Computed values

formula	space group	case	method	E_form [eV/atom]
GdSc3O6	P21/m	-	DFT-r2SCAN	-3.79
La3ScS6	Pnnm	nonmagnetic calculation	r2SCAN+rVV10	-2.48
In2SnSe	R3m	-	r2SCAN+rVV10	-0.20
AlVO2(BO3)	P-1	-	r2SCAN+U	-2.82